Calculated properties

Sc6Ge2PTe3 (C2/m) by PET-OMAD-S (machine-learned potential) => formation enthalpy -1.22 eV/atom
GaIn5P3Sb3 (Pmm2) by DFT-PBEsol => formation enthalpy -0.12 eV/atom
MgSc4PdCu2 (R-3m) by PET-OMAD-S (machine-learned potential) => formation enthalpy -0.35 eV/atom
TaNbSnO6 (C2) by MACE-MPA-0 (machine-learned potential) => formation enthalpy -2.59 eV/atom
PtAg2Cu3 (Pmmm) by r2SCAN+SOC (remark: doubtful: it includes the strain energy of another functional's geometry) => formation enthalpy 0.08 eV/atom
Rh4PtAl5 (P4/mmm) by WC (remark: doubtful: it includes the strain energy of another functional's geometry) => formation enthalpy -1.03 eV/atom
BaAg2SiSe2Te2 (C2) by r2SCAN+rVV10+SOC (remark: doubtful: it includes the strain energy of another functional's geometry) => formation enthalpy -0.75 eV/atom
KGeTe3 (P-1) by DFT (LDA) => formation enthalpy -0.39 eV/atom